Simulation summary

| Crystal | Symmetry | Case | Theory | Lowest optical phonon at the zone centre (negative if imaginary) [cm⁻¹] |
|---|---|---|---|---|
| trigonal InGa5As6 | P3m1, #156 | uniaxial strain ε = -2% along [0001] | r²SCAN | 34.83 |